DFT results

At the r2SCAN level, a neutral Li monovacancy in NaTl-type LiGa (cell size N_atoms = 32) (remark: doubtful) shows a largest shift of a host atom of 0.349 Å.
At the PBE level, the neutral H interstitial in L12 HfRh3 (cell size N_atoms = 32) shows a largest shift of a host atom of 0.020 Å.
According to PBE+D3(BJ), a neutral Se interstitial in Se in P3121 (27-atom cell) has a largest shift of a host atom of 1.143 Å.
At the rev-vdW-DF2 level, a neutral H interstitial in GaCCl in P-3m1 (24-atom cell) shows a largest shift of a host atom of 0.592 Å.
At the PBEsol level, a neutral Zr self-interstitial in HfZrO4 in P-4m2 (-1% biaxial strain in the (001) plane, 24-atom supercell) shows a largest shift of a host atom of 0.196 Å.
At the r2SCAN level, a neutral Nb self-interstitial in Na2TaNbO6 in C2 (cell size N_atoms = 30) shows a largest shift of a host atom of 2.692 Å.
According to PBE, a neutral Si self-interstitial in Pt3Ni5Si8 in Pm (cell size N_atoms = 32) has a largest shift of a host atom of 1.724 Å.
At the PBE level, a neutral C self-interstitial in Ti2HfCN2 in P3m1 (cell size N_atoms = 24) shows a largest shift of a host atom of 0.674 Å.
According to PBE, the neutral H interstitial in SiGe in R-3m (cell size N_atoms = 52) has a largest shift of a host atom of 0.450 Å.
At the PBEsol level, the neutral O interstitial in Hf5ZrN6 in P2/m (cell size N_atoms = 24) shows a largest shift of a host atom of 0.247 Å.
At the PBEsol level, the neutral Cu interstitial in cooperite (PtS) (-1% biaxial strain in the (001) plane, 32-atom supercell) shows a largest shift of a host atom of 0.204 Å.
According to PBE+D3(BJ), a neutral Sn self-interstitial in TaSnSe4 in P2/m (cell size N_atoms = 24) has a largest shift of a host atom of 0.401 Å.
According to PBE, a neutral Cs interstitial in CsBi in P21/c (32-atom cell) has a largest shift of a host atom of 1.363 Å.
At the PBEsol level, the neutral B interstitial in Nb2CN in P-3m1 (cell size N_atoms = 48) shows a largest shift of a host atom of 0.399 Å.
At the PBEsol level, a neutral Si monovacancy (next to 2 C) in CSi3 in P-4m2 (cell size N_atoms = 32) shows a largest shift of a host atom of 0.521 Å.
According to r2SCAN, a neutral Ta self-interstitial in La2TaNbO8 in P2 (cell size N_atoms = 24) has a largest shift of a host atom of 0.299 Å.